compound & space group & case & theory & remark & ω$_{max}$(Γ) [cm^-1] \\
\hline
AsSeCl & P3m1 & +3% biaxial strain parallel to (0001), zero out-of-plane strain & PET-MAD-S 1.6+D3(BJ) (machine-learned potential) & without LO-TO splitting & 262 \\